Computed values

Within PBEsol ΔSCF on r²SCAN+rVV10 geometries, a surface O atom (bonded to 2 Zn, and to Hf of the adsorbate; 0.1 Å below the adsorbate-free surface's top heavy atom) beside the adsorbed product of the step HfCl3* → HfCl2* + Cl* (earlier: HfCl4 dissociates at its bond to Cl) on adsorbate-free wurtzite-type ZnO(10-10) (surface concentration Γ = 0.75 nm⁻²) (remark: its lab check passed, but had no case like this; the product may have lower forms) is found to have a core-level O 1s binding energy (from the vacuum level of the adsorbate-free surface, calibrated to one measured line) of 535.76 eV and a core-level O 1s binding-energy shift (relative to the substrate's own line) of 0.14 eV.
the first intermediate formed when H2F3⁻ cleaves the Si-N bond of Si(NH2)2(OH)-NHSiH3 (a silicon nitride model cluster) in water (3 further explicit waters, etchant at 1 mol/L, associative path; at this point: adduct) was studied in ωB97M-V/SMD//B3LYP-D4, where its Si-N Wiberg bond order (bond to the leaving group) equals 0.75, its intrinsic atomic orbital charge on the central Si equals 1.81 e, its intrinsic atomic orbital charge on the leaving N equals -1.19 e and its Si-F Wiberg bond order (new bond) equals 0.47.